First-principles data

compound	symmetry	case	method	remark	result
low quartz (silica)	-	Pb dopant on a Si site, charge +1, spin 1/2, about C1 symmetry	DD-PBE0 on HSE06 geometries	HSE06, which gave the structure, may spread the hole too far	sum of O atomic spin populations 1.02 electrons; sum of Pb atomic spin populations -0.01 electrons; sum of Si atomic spin populations -0.01 electrons
adsorbed SiH3(NiPr2) on β-Ga2O3(010) after fluorination to 2.9 terminal plus 8.7 bridging F per nm²	-	coverage 0.73 per nm², intact	r²SCAN+rVV10	the surface is metastable, as it has a lower form; at best metastable, as a reacted form is lower in r2SCAN+rVV10	distortion energy of the surface on adsorption 0.43 eV; molecular deformation energy on adsorption 0.19 eV; adsorbate-surface interaction energy E_int at the adsorbed geometry -2.05 eV; dispersion component of the adsorption energy from the nonlocal correlation functional -0.44 eV
NiAl(110) (clean surface)	-	O atom (bonded to H and O) of intact adsorbed H2O2, coverage 1.08 per nm²	r²SCAN ΔSCF on r²SCAN+rVV10 geometries	not checked against measurements; at best metastable, as a reacted form is lower	O 1s binding energy shift vs. O bound to H and O in gaseous H2O2, after adding the work function of the adsorbate-free surface -4.40 eV; initial-state part of the O 1s shift (relative to O bonded to H and O in gaseous H2O2, after adding the adsorbate-free surface's work function) 0.94 eV; final-state (screening) part of the O 1s shift (relative to O bonded to H and O in gaseous H2O2, after adding the adsorbate-free surface's work function) -5.34 eV
the reaction CH3NHCCH* → CH3NCCH* + H* on Al/Co-terminated CoAl(110)	-	-	RPBE//rev-vdW-DF2	-	transition-state energy relative to the adsorbed reactant 0.89 eV; saddle-point energy with respect to the gaseous reactant -1.43 eV
clean tungsten (110) surface	-	pentanenitrile adsorbed, 1.13 nm² cell	r²SCAN+rVV10	-	change in the cell's dipole moment on adsorption (positive if its positive end points outward) 0.43 e Å; change in work function upon adsorption -0.69 eV; ΔE_ZPE of adsorption -0.03 eV; harmonic ΔS of adsorption at 250 °C and 1 bar -206 J/(mol K)
zinc-blende GaP	F-43m	H on P's site, neutral, H relaxed off the site, like an interstitial beside a vacancy, 1e20 defects/cm³	PBEsol (partly with r²SCAN force constants) + T-matrix and Boltzmann transport	the same calculation in r2SCAN missed its lab check	average phonon-defect scattering rate at 0.5 THz due to the mass difference only 0.0020 ns⁻¹; average phonon-defect scattering rate at 1 THz due to the mass difference only 0.033 ns⁻¹; average phonon-defect scattering rate at 1.5 THz due to the mass difference only 0.19 ns⁻¹; average phonon-defect scattering rate at 2 THz due to the mass difference only 0.76 ns⁻¹; average phonon-defect scattering rate at 3 THz due to the mass difference only 7.4 ns⁻¹
Er-doped polar orthorhombic ZrO2 (Pca2₁) with Er on 6.25% of cation sites and charge-compensating vacancies on 1.56% of O sites	-	(111) film at 0% biaxial strain, one quasi-random Zr30Er2O63 cell	DFT-LDA	not checked against measurements	orientationally averaged static dielectric constant, clamped cell 25.0; static dielectric constant perpendicular to the film plane at constant strain 24.8; average high-frequency dielectric constant ε∞ 5.41; static k value along the long a-axis at fixed strain 21.0; b-axis static k value at fixed strain 26.3; static dielectric constant along the polar c axis at fixed strain 27.6
InGaZnO4 (amorphous, quench rate = 3 K/ps)	-	Ga atom (bonded to 4 O; 3.17 Å from the defect) at an O vacancy holding two H (charge +2; as one H on metal and a hydroxyl; the missing O was bonded to 2 In and 1 Zn; nearest metals In at 2.1 Å, Zn at 2.1 Å, In at 2.2 Å, Ga at 2.9 Å and Zn at 3.4 Å)	HSE06 on r²SCAN geometries	such values missed their lab check; a learned potential made the glass	⁷¹Ga quadrupole coupling C_Q (eQV_zz/h) -19.7 MHz